the reaction Ir(CH2CHCHCH2)(Cp)* → Ir(CH2CHCCH2)(Cp)* + H* on Ir(111) precovered with 7.4 O per nm², 1.61 nm² cell / harmonic transition-state theory on r2SCAN+rVV10//rev-vdW-DF2 (remark: the same calculation in rev-vdW-DF2 missed its lab check on clean surfaces' barriers; may be too fast, as any rise to the separated fragments isn't counted) / log₁₀ of the forward rate constant k$_f$ (s⁻¹) at 200 °C 8.4 / log₁₀ of the forward rate constant k$_f$ (s⁻¹) at 300 °C 9.4 / log₁₀ of the forward rate constant k$_f$ (s⁻¹) at 400 °C 10.0
Si(111), with one H on each top Si atom, etch step (*Si)SiBr3 + HBr(g) → *SiH + SiBr4(g) (HBr breaking the last Si-Si back bond), 1.15 nm² cell / r2SCAN+rVV10 (remark: its k-points omit Γ, so the gap may be too wide) / vacuum-referenced highest occupied eigenvalue of the slab prior to the step -5.34 eV / slab LUMO energy vs. vacuum before the reaction step -3.91 eV / vacuum-aligned highest occupied level of the product slab, free of gaseous products -5.05 eV / vacuum-aligned lowest unoccupied level of the product slab, free of gaseous products -3.62 eV
amorphous Ga-Zn-O with Ga:Zn = 1:5, O atom (bonded to 4 Zn; 3.26 Å from the defect) at an O vacancy holding one H (charge +1; as H on metal; the missing O was bonded to 5 Zn; nearest metals Zn at 1.9 Å, Zn at 2.3 Å, Zn at 2.3 Å, Zn at 2.4 Å and Zn at 2.7 Å) / r2SCAN (remark: not checked against measurements; a learned potential made the glass; without the cell's charged background, about 0.2 eV higher per unit of positive charge; with the core hole its sign may differ) / O 1s BE shift (initial state only) vs. mean O BE of the defect-free film 0.03 eV / defect-induced initial-state shift in the O 1s binding energy of the same atom -0.07 eV
peracetic acid oxidation of the Ge-H bond of the germanium model cluster Ge(GeH$_3$)$_2$F-H in water, 3 extra explicit H2O, [etchant] = 1 M, multistep oxidation pathway / LC-ωPBE-D3(BJ)/SMD//B3LYP-D4 (remark: this method missed its lab check) / Gibbs energy of the second transition state relative to the separated reactants (Ge-O forms, H-O forms, Ge-H breaks and O-O breaks, 25 °C) 147.1 kJ/mol
H_int in a-InGaSnZnO, In:Ga:Sn:Zn = 2:1:1:2, sample-averaged value / r2SCAN + transition-state theory (remark: a learned potential made the glass; the activation energy is too high, to judge by measurements on In-Ga-Zn oxides) / log₁₀ D$_{eff}$ (cm² s⁻¹) at 100 °C, accounting for trapping in charge state -1, with the Fermi level at the conduction-band minimum -17.8 / log₁₀ D$_{eff}$ (cm² s⁻¹) at 200 °C, accounting for trapping in charge state -1, with the Fermi level at the conduction-band minimum -14.3 / log₁₀ D$_{eff}$ (cm² s⁻¹) at 300 °C, accounting for trapping in charge state -1, with the Fermi level at the conduction-band minimum -12.0 / log₁₀ D$_{eff}$ (cm² s⁻¹) at 400 °C, accounting for trapping in charge state -1, with the Fermi level at the conduction-band minimum -10.5
Cd-substituted InAlP$_2$ (P-4m2, 12.5% of the Al sublattice, dopant concentration 1.4×10²¹ cm⁻³), ordered alloy, periodic neutral dopants on -42m-symmetry sites, pristine r2SCAN cell / r2SCAN (remark: not checked against measurements) / mean bond distance between the cadmium atom and its first neighbours 2.538 Å / Cd off-center displacement 0.00 Å / ⟨d$_{NN}$⟩ of the replaced atom in the pure host 2.389 Å
silylation channel of the gas-phase RhCl₃ + SiH₂Cl₂ reaction leading to Rh(SiHCl₂)Cl₂ + HCl / ωB97X-D3(BJ) (remark: a ground state's spin is unsure) / S(products) − S(reactants) at 298 K and 1 bar -18.3 J/(mol K) / ΔZPE of reaction -4.3 kJ/mol
pristine Ru(0001), band of the skeletal bend at C bonded to O and W (mixed with the skeletal bend at C bonded to O, two Ru and W; skeletal bend at W bonded to five C and four Ru; the lower in wavenumber of 2 such; 2 modes per cell) at the reacting site after the step W(CO)6 → W(CO)5* + CO*, 1.0 nm² supercell / rev-vdW-DF2 (remark: such values missed their lab check in r2SCAN+rVV10; the product may have lower forms) / mean harmonic wavenumber weighted by IR intensity 357 cm⁻¹
BN [F$\bar{4}$3m, no. 216], B-site Zn, charge 0, spin 1/2, about C3v symmetry, nucleus: B with 4 N at 1.53 to 1.57 Å, 1.53 Å from the atom with the most spin, mean of 3 alike / DD-PBE0 on HSE06 geometries / ¹¹B isotropic HFCC -15.3 MHz / dipolar hyperfine coupling T of ¹¹B (A∥ = a$_{iso}$ + 2T) 1.52 MHz / nuclear quadrupole coupling constant of ¹¹B 0.33 MHz / Voronoi spin population of the atom -0.005 electrons
Y on Hf's site in a stack of amorphous HfO2 between TiN(001) electrodes with 5.2 more O per nm², 2.8 Å from the electrode's outer plane at interface 1, at a site bonded to 1 N + 7 O, 8.6×10¹³ per cm² / r2SCAN (remark: one site in one model) / electrons donated by the defect to the electrode (Bader) -0.32 / shortest bond distance from the Y atom, to a neighboring O 2.200 Å / net atomic charge of Y from Bader analysis 2.25 e
amorphous Ga-Zn-O with Ga:Zn = 1:1, Ga atom (bonded to 4 O; 2.91 Å from the defect) at an O vacancy holding two H (charge 0; as two H on metals; the missing O was bonded to 2 Ga and 1 Zn; nearest metals Ga at 1.8 Å, Ga at 1.9 Å, Zn at 2.4 Å, Zn at 2.6 Å and Ga at 3.4 Å) / LAK on r2SCAN geometries (remark: such values missed their lab check; a learned potential made the glass; includes a lasting rearrangement of the glass) / ⁷¹Ga C_Q -16.2 MHz
an O vacancy with added F near the interface of Al2SiO5 on GaN(0001), 0.8 Å into the amorphous Al2SiO5 from interface 1, the Ga face, (0001), of GaN against Al2SiO5 / r2SCAN (remark: one site in one model; a lower structure may be missing; not checked against measurements) / ΔE(passivation) with F$_2$ molecules as the source or sink of atoms, for ε$_F$ at midgap in GaN (negative values exothermic) -4.81 eV / reaction energy of passivation by HF with 1/2 H$_2$ released (negative if exothermic), E$_F$ at mid-gap of GaN -1.99 eV
threefold-coordinated Si with two O and one Si neighbours and an unpaired dangling bond, near the SiO$_2$/Si(110) interface, 1.4 Å into the amorphous SiO2 from interface 1, total charge 0, reaction: Si-H + HCl → Si-Cl + H2 / HSE06 + transition-state theory with a kT/h prefactor (remark: one path at one site in one model; not checked against measurements) / log10(k$_f$/s⁻¹) with zero-point energy correction at 125 °C -3.2 / log10(k$_f$/s⁻¹) with zero-point energy correction at 400 °C 3.6
amorphous Si$_{40}$C$_{44}$H$_{60}$ (SiC:H, [H] = 42 at.%), reaction Si-C + HCl → Si-Cl + H-C of one molecule with one Si-C bond, one representative 1.92 Å Si–C bond, attacked Si bonded to 4 C, leaving C bonded to 2 H and 2 Si at 103°, 109° and 120° to the bond, molecule beside it, before reaction / r2SCAN+rVV10 (remark: the glass is a bond-switching model) / net Bader charge of the silicon atom under attack 2.64 e / Bader charge of the leaving carbon -1.40 e / atoms-in-molecules (AIM) net charge of the molecule's chlorine -0.36 e / transferred-H Bader charge 0.28 e
gas-phase exchange Pt(CH$_3$)$_2$(cod) + SiCl$_4$ = Pt(CH$_3$)(cod)Cl + SiCl$_3$CH$_3$, cod: 1,5-cyclooctadiene / transition-state theory with Eckart tunneling on ωB97M-V//ωB97X-D3(BJ) (remark: not checked against measurements; part of the path wasn't followed, so the barrier may be higher) / log10 of the reaction efficiency k/k$_{coll}$ at 100 °C in the high-pressure limit -23.2 / log10 of the reaction efficiency k/k$_{coll}$ at 200 °C in the high-pressure limit -19.6 / log10 of the reaction efficiency k/k$_{coll}$ at 300 °C in the high-pressure limit -17.3 / log10 of the reaction efficiency k/k$_{coll}$ at 400 °C in the high-pressure limit -15.6
amorphous In-Ga-O with In:Ga = 1:2, Ga atom (bonded to 4 O; 1.79 Å from the defect) at an O vacancy (charge +2; the missing O was bonded to 1 In and 2 Ga; nearest metals Ga at 1.8 Å, In at 2.1 Å, Ga at 2.6 Å, Ga at 3.2 Å and In at 3.3 Å) / r2SCAN (remark: not checked against measurements; a learned potential made the glass; includes a lasting rearrangement of the glass; without the cell's charged background, about 0.2 eV higher per unit of positive charge; with the core hole its sign may differ) / Ga 1s BE shift (initial state only) vs. mean Ga BE of the defect-free film 0.20 eV / defect-induced initial-state shift in the Ga 1s binding energy of the same atom 0.32 eV
Pb-doped 4H-SiC (P6₃mc, 1.3×10²¹ cm⁻³, 2.78% of C sites substituted), neutral dopants periodically arranged on hexagonal sites (4 Si neighbors, symmetry 3m), undoped lattice constants from r2SCAN, SOC omitted / LAK on r2SCAN geometries (remark: not checked against measurements; another form is close in energy, and other methods may prefer it) / conduction band velocity normalized to the undoped band's at the level one electron per dopant would reach (corrected for the dopant array's band folding) 0.97 / spectral weight of the unfolded conduction band at the level corresponding to one electron per dopant 66 % / contribution of lead orbitals to the conduction band at the hypothetical Fermi surface for one electron per dopant 5.3 % / pre-doping CB weight on the replaced atom at E$_F$ for 1 e⁻ per dopant 0.7 %
amorphous Ga-Zn oxide (Ga:Zn = 2:1), Zn atom (bonded to 4 O; 3.86 Å from the defect) at interstitial H (charge -1; as H on metal; nearest metals Zn at 1.7 Å, Zn at 1.7 Å, Ga at 2.5 Å, Ga at 3.1 Å and Ga at 3.3 Å) / r2SCAN (remark: not checked against measurements; a learned potential made the glass; usually not the lowest form at this charge; includes a lasting rearrangement of the glass; without the cell's charged background, about 0.2 eV higher per unit of positive charge; with the core hole its sign may differ) / Zn 1s BE shift (initial state only) vs. mean Zn BE of the defect-free film -0.24 eV / defect-induced initial-state shift in the Zn 1s binding energy of the same atom -0.06 eV
fluorinated ($\bar{1}$11) facet of m-ZrO$_2$ carrying 18.0 F per square nanometre, reaction Zr* + 4 F* + 3 HNMe2(g) → Zr vacancy + ZrF(NMe2)3(g) + 3 HF(g) at a top Zr atom (originally bonded to 6 F; already out on the surface, 6.4 Å from its lattice site), reconstructed surface, 1.33 nm² cell / r2SCAN+rVV10 (remark: this method missed its lab check on which materials etch; the last uptake includes an O atom's return to its site; the surface has many rebuilt forms, and lower ones may exist; the surface is metastable, as it has a lower form) / energy change of the overall reaction per etched atom 6.07 eV
shorted Hf$_{0.5}$Zr$_{0.5}$O$_2$-based FeCAP (Pca21 phase, (111) orientation) with Ir(111) electrodes, 6 cation planes thick, ordered alloy, fcc Ir strained to fit the film, abrupt single-domain model, polarization counted from cubic fluorite, with 1/2 H added for each outermost cation at its top interface, polarized away from the top interface / PBEsol with a finer k-mesh on r2SCAN+rVV10 geometries (remark: the same calculation in HSE06 missed its lab check) / electron injection barrier at the electrode from which the polarization points away 1.88 eV / conduction-band offset from the electrode Fermi level (P toward the interface) 1.97 eV / p-type Schottky barrier with polarisation pointing away from the interface 2.13 eV / E$_F$ − E$_V$ at the interface that the polarisation points towards 2.04 eV
amorphous phase of In-Ga-Zn-O with 10:1:1 cation stoichiometry, In atom (bonded to 6 O; 2.36 Å from the defect) at an O vacancy (charge +2; the missing O was bonded to 3 In; nearest metals In at 1.8 Å, In at 2.4 Å, In at 2.5 Å, In at 3.2 Å and In at 3.3 Å) / r2SCAN (remark: not checked against measurements; a learned potential made the glass; without the cell's charged background, about 0.2 eV higher per unit of positive charge; with the core hole its sign may differ) / In 1s BE shift (initial state only) vs. mean In BE of the defect-free film -0.06 eV / defect-induced initial-state shift in the In 1s binding energy of the same atom 0.38 eV
amorphous phase of In-Ga-Zn-O with 1:1:2 cation stoichiometry, O atom (bonded to 1 Ga and 3 Zn; 2.39 Å from the defect) at an O vacancy with one H 2.1 Å away (charge -1; as H on metal; the missing O was bonded to 1 Ga and 3 Zn; the metals nearest to the vacant site are Ga at 1.5 Å, Zn at 1.7 Å, Zn at 1.8 Å, Zn at 2.0 Å and Zn at 3.3 Å) / LAK on r2SCAN geometries (remark: such values missed their lab check; a learned potential made the glass; it may ionize in a larger cell; metals trap two of the electrons, and in HSE06 such forms are almost never as stable as charge +1) / ¹⁷O C_Q -2.43 MHz
bare wurtzite ZnO(10$\bar{1}$0), ordered monolayer of the thiol C12H10S (R-SH → RS* + H*, R = biphenyl-4-yl, H* on a surface anion), areal density 2.98 nm⁻², 1-molecule supercell / r2SCAN+rVV10 on rev-vdW-DF2 geometries (remark: not checked against measurements) / per-molecule reaction energy ΔE$_r$ (from the uncoated surface and gaseous reactant, ΔE$_r$ < 0 favorable) -2.86 eV
Cu(Me-amd) adsorbed on Al-terminated θ-CuAl2(001) precovered with 15.7 Al per nm², 1.46 nm² cell, Me-amd: N,N'-dimethylacetamidinate / rev-vdW-DF2 (remark: the surface itself rearranges; an adsorbed state may be short-lived) / net Bader charge of the adsorbate -1.85 e / ΔWF on adsorption -0.73 eV / highest adsorbate normal-mode frequency (harmonic approximation) 3078 cm⁻¹